Calculated properties

revPBE run on Au2 Cd1 Li4 Sn1 (space group R3m, No. 160) finished: formation energy = -0.47 eV per atom
SevenNet-l3i5 (machine-learned potential) run on K1 Nb2 O6 Sc1 (space group P4/mmm, No. 123) finished: formation energy = -2.38 eV per atom
PET-OMat-S (machine-learned potential) run on Ge2 Pd6 Si1 (space group P-6, No. 174) finished: formation energy = -0.58 eV per atom
LAK run on C1 Ge3 Pb1 Si3 (space group Cm, No. 8) (remark: doubtful: it includes the strain energy of another functional's geometry) finished: formation energy = 0.33 eV per atom
r²SCAN+D4 run on Bi3InSe3Te3 (space group R3m) (remark: doubtful: it includes the strain energy of another functional's geometry) finished: formation energy = -0.37 eV per atom
PBEsol run on Al3 Cu3 Ni2 (space group P4mm, No. 99) finished: formation energy = -0.22 eV per atom
PET-MAD-S 1.6+D3(BJ) (machine-learned potential) run on Au1 Bi1 F4 (space group Cmmm, No. 65) finished: formation energy = -1.67 eV per atom
LAK run on Hg1 Pb1 S1 Se1 (space group R3m, No. 160) finished: formation energy = -0.28 eV per atom